DFT results

HISS + one-dimensional multiphonon theory with HSE06 coupling gives Si on Al's site next to a vacancy of N in wurtzite AlN (P63mc) (net spin 1 μB at charge +1 and 0 μB at charge 0) (remark: other routes probably dominate; depends on where the coupling is taken; such values missed their lab check badly, and real capture can be far faster) a direct nonradiative multiphonon electron capture cross section at room temperature, initial charge state +1 of 1.4e-20 cm².

HISS + one-dimensional multiphonon theory with HSE06 coupling predicts that a N-for-O substitution in monoclinic zirconia (P2<sub>1</sub>/c, no. 14) (oxygen site having 3 zirconium neighbours, mean distance 2.09 Å, excess of spin-up over spin-down worth 1 μB at charge +2 and 0 μB at charge +1, charge +2 relaxed to a metastable form) (remark: one charge is never the lowest (negative U); the host also self-traps holes; such values missed their lab check badly, and real capture can be far faster) has a hole capture cross section by direct multiphonon emission at room temperature for the defect in charge state +1 of 1.2e-18 cm².

DD-r2SCAN + one-dimensional multiphonon theory with HSE06 coupling gives Mg on Si's site next to P on C's site in 4H-SiC (P63mc) (on the quasi-cubic site of C and the quasi-cubic site of Si, net spin 3 μB at charge +2 and 2 μB at charge +1) (remark: the spin is unsure; such values missed their lab check badly, and real capture can be far faster) a hole capture cross section by direct multiphonon emission at room temperature for the defect in charge state +1 of 1.3e-17 cm².

DD-r2SCAN + one-dimensional multiphonon theory with HSE06 coupling predicts that an Os-for-Ti substitution in rutile titanium dioxide (M<sub>tot</sub> = 0 μ_B at q = +4, M<sub>tot</sub> = 1 μ_B at q = +3) (remark: an unsure charge correction; depends on the cell's size; from an extrapolated curve; other routes probably dominate; such values missed their lab check badly, and real capture can be far faster) has a direct nonradiative multiphonon electron capture cross section at room temperature, initial charge state +4 of 1e-24 cm².

r2SCAN + one-dimensional multiphonon theory with HSE06 coupling gives a Sn-for-Hf substitution complexed with a Ta-for-Hf substitution in monoclinic hafnium oxide (M<sub>tot</sub> = 1 μ_B at q = -2, M<sub>tot</sub> = 2 μ_B at q = -3) (remark: the pair isn't bound at some charges; one charge would lose its carrier to a band; depends on where the coupling is taken; such values missed their lab check badly, and real capture can be far faster) a direct nonradiative multiphonon electron capture cross section at room temperature, initial charge state -2 of 6.2e-24 cm².

r2SCAN + one-dimensional multiphonon theory with HSE06 coupling predicts that Al at a substitutional site complexed with Se at a substitutional site in Si (silicon) (M<sub>tot</sub> = 0 μ_B at q = +1, M<sub>tot</sub> = 1 μ_B at q = 0) (remark: from an extrapolated curve; other routes probably dominate; such values missed their lab check badly, and real capture can be far faster) has a direct nonradiative multiphonon electron capture cross section at room temperature, initial charge state +1 of 1.4e-14 cm².

HISS + one-dimensional multiphonon theory with HSE06 coupling gives a F-for-N substitution complexed with a Ge-for-Ga substitution in GaN (gallium nitride) (M<sub>tot</sub> = 1 μ_B at q = +2, M<sub>tot</sub> = 0 μ_B at q = +1) (remark: one charge is never the lowest (negative U); the pair isn't bound at some charges; such values missed their lab check badly, and real capture can be far faster) a hole capture cross section by direct multiphonon emission at room temperature for the defect in charge state +1 of 7.1e-19 cm².

HISS + one-dimensional multiphonon theory with HSE06 coupling predicts that a Mo-for-Al substitution in alpha-alumina (M<sub>tot</sub> = 1 μ_B at q = -2, M<sub>tot</sub> = 0 μ_B at q = -3) (remark: depends on where the coupling is taken; such values missed their lab check badly, and real capture can be far faster) has a direct nonradiative multiphonon electron capture cross section at room temperature, initial charge state -2 of 2e-22 cm².